Calculated properties

r²SCAN gives Ta$_{6}$V$_{6}$PdPt$_{3}$ in R3 an E$_{f}$ of -0.37 eV per atom. LDA gives C$_{6}$Cl$_{4}$S$_{4}$ in P2$_{1}$/c (remark: doubtful) an effective mass of electrons of 1.86 m_e. TPSS gives CsTlTaCl$_{6}$ in P3m1 a N(E) within ~0.2 eV of E$_{F}$ of 1.103 states/eV per atom. r²SCAN gives Sc$_{2}$SnN in P6$_{3}$/mmc a N(E) within ~0.2 eV of E$_{F}$ of 0.310 states/eV per atom. PBEsol predicts that In$_{2}$Zn$_{5}$ in R$\bar{3}$m (remark: doubtful) has a N(E) within ~0.2 eV of E$_{F}$ of 0.295 states/eV per atom. r²SCAN gives Ba$_{2}$PdS in R$\bar{3}$m a calculated bandgap of 1.08 eV. PET-OMat-S (machine-learned potential) gives V$_{2}$PdAu in P4/mmm an incompressibility of 172 GPa. PBEsol predicts that ordered Zn$_{0.25}$Hg$_{0.75}$Te in P$\bar{4}$3m has an incompressibility of 44 GPa.